First-principles data

CdLu2S4 thiospinel
functional: PBE
mass density: 5.70 g/cm3
energy above the convex hull of competing phases: -14 meV atom⁻¹
cohesive energy of the solid: 4.70 eV per atom
measured: density = 5.91 g/cm³ (spinel, calculated from lattice parameters)

hexagonal BeNi2Si (P63/mmc, No. 194)
functional: r2SCAN
mass density: 6.14 g/cm3
cohesive energy of the solid: 4.84 eV per atom
D(EF): 0.348 per eV per atom

cubic BiLaBa2O6 (Fm-3m, No. 225)
functional: PBEsol
mass density: 7.01 g/cm3

Cs2Sn2O3 (R-3m)
functional: PBE
mass density: 4.72 g/cm3
energy above the convex hull of competing phases: 25 meV atom⁻¹
cohesive energy of the solid: 3.85 eV per atom
measured: Cs2Sn2O3 (orthorhombic, Pnma): density = 4.84 g/cm³

Cs4MnPF3 (P4/nmm)
functional: r2SCAN
mass density: 4.53 g/cm3
energy above the convex hull of competing phases: 5 meV atom⁻¹
cohesive energy of the solid: 3.45 eV per atom

LiAuS2 (C2/m)
functional: r2SCAN
mass density: 5.74 g/cm3
energy above the convex hull of competing phases: 22 meV atom⁻¹
cohesive energy of the solid: 3.33 eV per atom

trigonal CaSrBaBr6 (P312, No. 149)
functional: optB88-vdW
mass density: 3.63 g/cm3

orthorhombic LiNO3·3H2O (Cmcm, No. 63)
functional: r2SCAN+D4
mass density: 1.66 g/cm3
energy above the convex hull of competing phases: -1 meV atom⁻¹
measured: density = 1550 kg/m³, or 1.55 g/cm³

rhombohedral PbO3H3 (R3, No. 146)
functional: r2SCAN+rVV10
mass density: 5.78 g/cm3
energy above the convex hull of competing phases: 40 meV atom⁻¹
cohesive energy of the solid: 3.72 eV per atom

Sr2UF8 (I4/mmm)
functional: r2SCAN+rVV10
mass density: 5.01 g/cm3
cohesive energy of the solid: 5.67 eV per atom

monoclinic MoBiI4Br2 (C2, No. 5)
functional: r2SCAN+rVV10
mass density: 4.05 g/cm3
cohesive energy of the solid: 2.66 eV per atom

cubic ZrSr2GeO6 (Fm-3m, No. 225)
functional: r2SCAN
mass density: 5.81 g/cm3
energy above the convex hull of competing phases: 5 meV atom⁻¹
cohesive energy of the solid: 6.07 eV per atom

orthorhombic GaK3As2 (Ibam, No. 72)
functional: rev-vdW-DF2
mass density: 2.97 g/cm3

hexagonal LuCsS2 (P63/mmc, No. 194)
functional: r2SCAN
mass density: 5.56 g/cm3
cohesive energy of the solid: 4.82 eV per atom

monoclinic SiH4O (Cc, No. 9)
functional: r2SCAN+D4
mass density: 1.21 g/cm3
energy above the convex hull of competing phases: 172 meV atom⁻¹

RbCrCl3 (C2/c)
functional: PBE+U
mass density: 2.77 g/cm3